First-principles data

At the DFT-PBEsol level, B2 NiAl (under uniaxial strain of +1% in the [110] direction) shows a density of states within about 0.2 eV of the Fermi energy of 0.418 states/eV per atom, an average Fermi velocity of 6.946 10⁵ m/s, an energy difference ΔE with respect to the unstrained lattice of 0.940 meV/atom and a uniaxial tensile stress (negative in compression) of 2.519 GPa.
At the rev-vdW-DF2 level, Mo4Pt (R-3m, No. 166) shows a density of states within about 0.2 eV of the Fermi energy of 0.812 states/eV per atom.
At the WC level, NiSn (P63/mmc) shows a density of states within about 0.2 eV of the Fermi energy of 0.522 states/eV per atom and an average Fermi velocity of 7.018 10⁵ m/s.
According to DFT-PBEsol, InSn (P4/mmm, No. 123) has a density of states within about 0.2 eV of the Fermi energy of 0.501 states/eV per atom and an average Fermi velocity of 11.54 10⁵ m/s.
At the DFT (LDA) level, Nb2C (P-3m1) shows a density of states within about 0.2 eV of the Fermi energy of 0.508 states/eV per atom.
At the DFT-r2SCAN level, ZrVP (P-62m) shows a density of states within about 0.2 eV of the Fermi energy of 0.293 states/eV per atom, a spin polarization P close to the Fermi level of -19.70 % and a largest atomic spin magnetic moment of 1.380 Bohr magnetons.
At the MS-PBEl level, Te (Pm-3m, No. 221) shows a density of states within about 0.2 eV of the Fermi energy of 0.548 states/eV per atom, an average Fermi velocity of 16.16 10⁵ m/s, a Drude plasma energy ħω_p averaged over directions of 11.01 eV and a direction-averaged ρλ of 6.560 10⁻¹⁶ Ω m².
According to vdW-DF-cx, Ni3S (Cmcm, No. 63) has a density of states within about 0.2 eV of the Fermi energy of 0.921 states/eV per atom.